α-aluminum oxide, vacancy–C defect pair (V_Al–C_Al), charge 0, spin 1, about C1 symmetry, nucleus: Al with 6 O at 1.81 to 2.05 Å, 4.23 Å from the atom with the most spin | r2SCAN on HSE06 geometries (remark: the ground state is unsure; the isotropic part lacks core polarization) | ²⁷Al isotropic hyperfine coupling constant -9.20 MHz | ²⁷Al dipolar hyperfine coupling b (A∥ = a_iso + 2b) 0.32 MHz